Simulation summary

With DD-PBE0 on HSE06 geometries, we obtain for Mo on Si's site in 4H-SiC in P63mc (4H polytype, charge -1, spin 3/2, on the quasi-cubic site of Si, about Cs symmetry, nucleus: Si with 4 C at 1.85 to 1.89 Å, 3.11 Å from the atom with the most spin, mean of 2 alike) (remark: the isotropic part lacks core polarization) an isotropic hyperfine constant a(²⁹Si) of -26.9 MHz and a ²⁹Si anisotropic hyperfine parameter b (with A∥ = a + 2b) of -1.02 MHz.